{"formula": "Ta3Pd", "sg": "Cmmm, orthorhombic", "xc": "PET-OMat-S (machine-learned potential)", "volume [Å³ per atom]": 17.4}